Calculated properties

We ran r²SCAN on Ta2VCN2 in Pm, No. 6 and found that its average distance from the V site to its 6 nearest neighbors is 2.099 Å.